First-principles data

Within PBEsol, SrBa2Zn2Ga2 (R-3m, #166) is found to have a mean atomic volume of 32.0 Å³/atom.
Sr2PbO4 (I4/mmm) was studied in LDA, where its hole effective mass (harmonic mean over directions) equals 1.391 m0.
Na2Li2SnO4 (C2/m, #12) was studied in TASK, where its CBM effective mass equals 0.51 m0.
In3Al3Sb2As4 (P3m1, #156) (-1% biaxial strain in the (11-20) plane) was studied in HSE06, where its out-of-plane strain ε⊥ for the (11-20) orientation equals 0.660 %.
rutile tin dioxide (P4_2/mnm, #136) (+3% biaxial strain in the (100) plane) was studied in rigid-ion Morse (force field), where its strain energy equals 20.63 meV atom⁻¹ and its average in-plane normal stress (+ tensile, − compressive) equals 8.950 GPa.
Within HISS, AgAl4 (I4/mmm, #139) (remark: doubtful) is found to have an electronic density of states near the Fermi level (within about 0.2 eV) of 0.316 states/eV per atom.
Within HSE06, KHI2 (I4/mcm, #140) (+3% biaxial strain in the (001) plane) is found to have a mean atomic volume of 37.6 Å³/atom.
V5MoN6 (P-62m, #189) was studied in r²SCAN, where its resistivity ρ at 300 K equals 11.1 μΩ-cm.